Simulation summary

bare Mo(110) versus amorphous SiO2 with 4.1 OH per nm², initial uptake of triisobutylaluminium with no inhibitor, precursor at 10 Pa
functional: transition-state theory on optB88-vdW//r²SCAN+rVV10 (no better than guessing on published processes)
remark: r2SCAN+rVV10 missed its lab check on sticking probabilities; first steps on ideal surfaces, not a film's selectivity; one patch of a glass that a learned potential made; the slab has a lower form; this approach missed its lab check on selectivity; uptake on Mo(110) may be too high
log10 uptake rate on Mo(110) minus log10 uptake rate on SiO2 at 150 °C: 0.0
log10 uptake rate on Mo(110) minus log10 uptake rate on SiO2 at 250 °C: 0.0
log10 uptake rate on Mo(110) minus log10 uptake rate on SiO2 at 350 °C: 0.0